{"formula": "TiTaSe4", "sg": "C2/m, No. 12", "xc": "DFT (LDA)", "DOS near E_F (about ±0.4 eV) [states/eV per atom]": 0.421}
{"formula": "Ba2CN2BrI", "sg": "Cm", "case": "neutral Br vacancy, 28-atom cell", "xc": "DFT-r2SCAN", "net spin magnetisation per cell [μ_B]": 1, "max. atomic spin moment m_s [μ_B]": 0.020}
{"formula": "Hf2Co4Ga3 (010) surface", "sg": "C2/m, No. 12", "case": "8.6 Å thick film", "xc": "DFT-HSE06", "DOS near E_F (about ±0.2 eV) [states/eV per atom]": 0.245, "spin polarization ratio near the Fermi energy [%]": 43.49, "max. atomic spin moment m_s [μ_B]": 1.607}
{"formula": "HgSbP", "sg": "P3m1, No. 156", "case": "antimony-site bismuth (Bi_Sb), on 1 of 9 sublattice sites", "xc": "MS0", "energy of substitution [eV]": 0.1}
{"formula": "SiO2", "sg": "P1, No. 1", "case": "silicon-site gold (Au_Si) (site 2 of 4), on 1 of 8 sublattice sites", "xc": "revTPSS", "strong-absorption edge at α = 10 × 10⁴ cm⁻¹ [eV]": 3.282, "power reflection coefficient at 589 nm [%]": 6.928, "index of refraction at 589 nm": 1.709, "optical extinction coefficient at a wavelength of 589 nm": 0.078, "index of refraction at 193 nm": 1.643, "optical extinction coefficient at a wavelength of 193 nm": 0.099}
{"formula": "Cu2ZnSiO4 (010) surface", "sg": "C2/m, No. 12", "case": "4.2 Å thick film", "xc": "DFT-r2SCAN", "calculated E_g [eV]": 0.7}
{"formula": "In3GaAs2P2", "sg": "Pmm2, No. 25", "xc": "CAM-B3LYP", "calculated E_g [eV]": 3.4}
{"formula": "In3Al3N4P2", "sg": "P1", "case": "Ge substituting for P (next to 4 Al), 1 in 4", "xc": "rev-vdW-DF2", "remark": "doubtful", "net spin magnetisation per cell [μ_B]": 0.234, "max. atomic spin moment m_s [μ_B]": 0.056}
{"formula": "LiSeAsS (010) surface", "sg": "Cm, No. 8", "case": "5.3 Å thick film", "xc": "DFT-HSE06", "ionisation energy [eV]": 5.6}
{"formula": "PtCu3", "sg": "C2/m, No. 12", "case": "neutral copper vacancy defect (v_Cu) (site 2 of 3), 32-atom cell, Cu-rich growth conditions", "xc": "DFT-HSE06", "remark": "doubtful: it includes the strain energy of another functional's geometry", "formation enthalpy [eV]": 1.3}
{"formula": "IrCo3Ni2", "sg": "P3m1", "case": "(11-20) surface, 3.8 Å film", "xc": "DFT (LDA)", "magnetization M [μB/atom]": 1.2}
{"formula": "BaMnWO6", "sg": "P312, No. 149", "case": "neutral barium self-interstitial (Ba_i), 27 atoms/cell", "xc": "DFT-PBEsol", "net spin magnetisation per cell [μ_B]": 11, "max. atomic spin moment m_s [μ_B]": 4.033}
{"formula": "Sr2FeNiO6", "sg": "Fm-3m, No. 225", "case": "neutral iron vacancy defect (v_Fe), 40 atoms/cell", "xc": "HSEsol", "max. atomic spin moment m_s [μ_B]": 3.196}
{"formula": "BaFeRhP2", "sg": "I-4m2, No. 119", "xc": "DFT-HSE06", "calculated E_g [eV]": 0.0}
{"formula": "AuSnSb", "sg": "F-43m, No. 216", "case": "neutral interstitial copper (Cu_i), 24 atoms/cell", "xc": "SCAN+rVV10", "DOS near E_F (about ±0.4 eV) [states/eV per atom]": 0.361}
{"formula": "Pt2B", "sg": "P63/mmc", "case": "Fe substituting for Pt, 1 in 16", "xc": "DFT-r2SCAN", "lattice parameter along the a axis [Å]": 2.933, "lattice constant c [Å]": 10.24, "average distance from the dopant site to its 3 nearest neighbors [Å]": 2.262, "change in average atomic volume [%]": -0.618}
{"formula": "Zn2SnSeS3", "sg": "Cm, No. 8", "xc": "DFT-HSE06", "average distance between Se and its 3 nearest neighbours [Å]": 2.492, "average distance between S and its 3 nearest neighbours [Å]": 2.378}
{"formula": "Sn4BiAsP", "sg": "P21/m, No. 11", "xc": "PBEsol+D3(BJ)", "calculated E_g [eV]": 0.0}
{"formula": "CeNiAl3Si", "sg": "Cm, No. 8", "xc": "DFT-r2SCAN", "ΔE_mix vs. Cmcm CeNiAl4 and Cmcm CeNiSi4 [meV/atom]": -16.18}
{"formula": "RuIr2Co2", "sg": "P-3m1, No. 164", "xc": "DFT-PBEsol", "magnetization M [μB/atom]": 0.6}
{"formula": "AgC4N3", "sg": "Ima2, No. 46", "case": "silver-site platinum (Pt_Ag), on 1 of 6 sublattice sites", "xc": "r2SCAN+D3(BJ)", "net spin magnetisation per cell [μ_B]": 1, "max. atomic spin moment m_s [μ_B]": 0.392}
{"formula": "Sc4Zn3Al (11-20) surface", "sg": "R-3m, No. 166", "case": "11.7 Å thick film", "xc": "DFT-HSE06", "electron work function [eV]": 3.9}
{"formula": "Sr2PdNi3Sn4", "sg": "P-4m2, No. 115", "case": "neutral antisite nickel on the tin sublattice (Ni_Sn) (site 3 of 3), 30 atoms/cell", "xc": "DFT-HSE06", "DOS near E_F (about ±0.4 eV) [states/eV per atom]": 0.438}
{"formula": "ZrRhGa (10-10) surface", "sg": "P-62m, No. 189", "case": "6.2 Å thick film", "xc": "vdW-DF2", "remark": "doubtful: it includes the strain energy of another functional's geometry", "surface energy per unit area [J m⁻²]": 1.5}